Formula	Space group	System	Functional	Result
K2PtTe2	C2/m, #12	neutral potassium vacancy, cell size N_atoms = 35	vdW-DF-cx	calculated widest gap near the Fermi level 0.710 eV; calculated gap between filled and empty levels 0.000 eV
YNi4GaAl2 (10-10) surface	R-3m, #166	5.8 Å thick	HSEsol	work function 4.0 eV
CsRbCaCl4	-	thin film exposing the (100) face, t ≈ 8 Å, outermost Ca atoms replaced with Sr	PBEsol	calculated band gap 4.6 eV
YbPdTl	P31m, #157	gallium substitutional on thallium, 1 of 9 replaced	r²SCAN+SOC	density of states within about 0.4 eV of the Fermi level 3.324 states/eV per atom